* 4H-cadmium diiodide, nanosheet, 3-layer-thick film: r²SCAN+D4 conduction-band effective mass 0.45 m₀
* matlockite-type SrFI: r²SCAN+D4+SOC conduction-band effective mass 0.53 m₀
* Ge3C5 (space group P-43m): GFN1-xTB (tight binding) conduction-band effective mass 0.77 m₀
* Hf2 O8 Ti1 Zr1 (space group I-4, No. 82): BLYP conduction-band effective mass 3.06 m₀
* Al1 Ga3 In2 N6 (space group Pm, No. 6): mBJ conduction-band effective mass 0.19 m₀
* ordered BaSe1.5S0.5 (space group Pc, No. 7): WC conduction-band effective mass 0.18 m₀
* K2Ag2TiTe4 (space group P42/mcm): PBEsol conduction-band effective mass 1.31 m₀
* Hf2 S4 Se2 Zr1 (space group C2/m, No. 12): rev-vdW-DF2 (remark: doubtful) conduction-band effective mass 0.52 m₀
* Ga6 N5 P1 (space group P31m, No. 157): PBE conduction-band effective mass 0.14 m₀
* Zr2SnGeO8 (space group I-42m): PBEsol conduction-band effective mass 0.43 m₀
* MoSeTe (space group P63mc): LDA (VWN) conduction-band effective mass 0.55 m₀
* Al3 As8 Ga2 In3 (space group Pm, No. 6): LDA conduction-band effective mass 0.05 m₀